Calculated properties

IrCo$_{3}$GeSi$_{3}$ (space group R3), at a pressure of 7.5 GPa / GGA-PBE / volumetric change -3.221 %
CrFeCuIn (space group P4mm), at a pressure of 2 GPa / GGA-PBEsol (remark: not the ground state) / volumetric change -1.639 %
ordered GeZr$_{0.5}$Ti$_{0.5}$O$_{3}$ (space group P4/mmm), at a pressure of 6 GPa / GGA-PBE / volumetric change -3.352 %
SrAl2ZrO6 (space group R32), at 12 GPa / GGA-PBE / volumetric change -5.965 %
Cu2AsCl (space group P-6m2), at 2 GPa / PBE+D3(BJ) / volumetric change -4.675 %
Ge$_{2}$Si$_{5}$C$_{5}$ (space group Cm), at a pressure of 16 GPa / r²SCAN (remark: doubtful: the cells may differ in a second way, such as a distortion that only some of them made, so their differences needn't come from the stated change) / volumetric change -15.18 %
NbWMo$_{2}$S$_{8}$ (space group P-6m2), at a pressure of 1 GPa / PBE+D3(BJ) / volumetric change -1.790 %
Pt$_{2}$CuAl$_{6}$ (space group P-3m1), at a pressure of 4 GPa / r²SCAN / volumetric change -2.915 %